Calculated properties

Calculations on a periodically ordered alloy containing 1 Ti_Si per 16 Si lattice sites in silicon (space group Fd3̄m, No. 227) (Si₁₅Ti (F4̄3m), uncharged cell, pure shear stress on (111) along [112̄], other stresses zero) with PBEsol (remark: not checked against measurements; the structure may change to another form before the highest stress; the unstrained cell is only metastable, so the peak may mark the guest's rearrangement and not the crystal's failure; earlier instabilities weren't tested) yield an engineering shear strain at peak shear stress of 26.2 % and a change in ideal shear strength relative to the pure host of -35.6 %.